First-principles data

The H–Zr complex (H_i–Zr_Al) in alpha-Al2O3 (ground-state structure at each charge state q) was studied in HSE06 (remark: the pair may not be bound; not checked against measurements), where its variation in defect formation energy with Fermi level at the top of the valence band, charge state +2, isotropic volume change of -1.5% equals 403 meV, its variation in defect formation energy with Fermi level at the top of the valence band, charge state +2, isotropic volume change of +1.5% equals -399 meV, its ΔE_form (-2% biaxial strain, (001) plane, q = +2, E_F at VBM) equals 743 meV, its ΔE_form (+2% biaxial strain, (001) plane, q = +2, E_F at VBM) equals -315 meV, its ΔE_form (-1% strain, uniaxial stress ∥ [100], q = +2, E_F at VBM, most stable orientation) equals 82 meV and its ΔE_form (+1% strain, uniaxial stress ∥ [100], q = +2, E_F at VBM, most stable orientation) equals -80 meV.